PET-OMat-S (machine-learned potential) gives Fe5Sb3As (Imm2) a ΔEf of 0.01 eV atom⁻¹.
PBEsol predicts that monoclinic ScYO4 (010) (Cm, No. 8) (d_slab = 3.5 Å) has a computed bandgap energy of 2.86 eV.
LDA predicts that monoclinic ordered NiSi0.5Ge0.5 (P21, No. 4) (remark: doubtful: it includes the strain energy of another functional's geometry) has an energy of mixing ΔE_mix (reference states: NiSi and NiGe, both in space group P213) of 22.57 meV atom⁻¹.
HSE06 predicts that a neutral potassium monovacancy in tetragonal TlKSe2 (I4/mcm, No. 140) (relative to the pure elements, supercell of 32 atoms) (remark: doubtful: it includes the strain energy of another functional's geometry) has a formation energy E_f of 3.55 eV.